First-principles data

compound & case & method & remark & result \\
\hline
wurtzite ZnO (112̄0) slab model (space group P63mc, 10 cation layers, no substrate) & clean film held at -2% biaxial lattice strain & r2SCAN+rVV10 & not checked against measurements & mean bond distance from surface O to its 3 nearest-neighbor cations 1.89 angstrom; avg. Bader charge of surface O (CN = 3) -1.21 e \\
a free-standing (111) film of 5 cation layers cut from polar orthorhombic (Pca21) ZrO2 & polar axis c, with 2 H2O taken up on each face per 46 Å² cell & r2SCAN+rVV10 & not checked against measurements; it may have no barrier to the lower form; only metastable & ⟨M–O⟩ bond length of 3-coordinated O at the negative polar (P⁻) termination 2.13 angstrom; average Bader charge of 3-fold cation-coordinated oxygen at the negatively polarized surface -1.32 e; ⟨M–O⟩ bond length of 4-coordinated O at the negative polar (P⁻) termination 2.20 angstrom; average Bader charge of 4-fold cation-coordinated oxygen at the negatively polarized surface -1.36 e; d_avg(OH–cation) for 1-coordinate OH at the negative polar surface 2.04 angstrom; mean net charge from Bader analysis of OH with 1 cation neighbour on the polarisation's negative face -0.65 e \\
m-HfO₂ (110) slab in vacuum (P21/c, 8 cation layers) & double-sided H₂O adsorption, 2 per side per 38 Å² cell & r2SCAN+rVV10 & not checked against measurements & mean bond distance from surface O to its 3 nearest-neighbor cations 2.09 angstrom; avg. Bader charge of surface O (CN = 3) -1.30 e; mean OH–cation bond distance for surface OH with 1 cation neighbour 2.08 angstrom; average Bader charge on surface OH species coordinated to 1 metal atom -0.70 e; mean d(M–OH) for surface OH bonded to 2 cations 2.17 angstrom; average Bader charge on surface OH groups coordinated to 2 metal atoms -0.69 e \\
free-standing rutile (P42/mnm) TiO₂(101) slab with 6 cation layers & 2×1 cell, with 2 × (O replaced by 2 F) on each face per 50 Å² cell & r2SCAN+rVV10 & not checked against measurements & mean bond distance from surface O to its 3 nearest-neighbor cations 1.97 angstrom; avg. Bader charge of surface O (CN = 3) -1.19 e \\
vacuum-separated Hf₀.₅Zr₀.₅O₂ (111) slab containing 8 cation planes and constructed from the non-centrosymmetric orthorhombic structure (space group Pca2_1) & P ∥ c, alternating Hf/Zr planes, 4 H₂O(ads) per face and 1 H⁺ moved (P+ face → P− face) per 45 Å² & r2SCAN+rVV10 & not checked against measurements & ⟨dM–O⟩ for μ_3-O at the positive polar surface 2.13 angstrom; average Bader charge on O atoms bonded to 3 cations at the positively polarized surface -1.31 e; ⟨dM–O⟩ for μ_4-O at the positive polar surface 2.19 angstrom; average Bader charge on O atoms bonded to 4 cations at the positively polarized surface -1.34 e; average bond length of OH coordinated to 1 cation on the positively polarized surface 2.10 angstrom; average QTAIM charge of OH with 1 cation neighbor at the surface with positive polarization charge -0.70 e \\
β-Ga₂O₃(100) slab in vacuum (2 cation layers, bulk space group C2/m) & indices in the a, b, c = 12.2, 3.0, 5.8 Å setting, adsorbate-free & r2SCAN+rVV10 & not checked against measurements & mean bond distance from surface O to its 3 nearest-neighbor cations 1.94 angstrom; avg. Bader charge of surface O (CN = 3) -1.27 e \\